DFT results

rhombohedral Cu3S3SeV (No. 160) by DFT-PBEsol -> lowest zone-centre optic mode frequency (negative when imaginary) 88.23 1/cm, direction-averaged optical dielectric constant 7.914, isotropically averaged refractive index n(λ → ∞) 2.813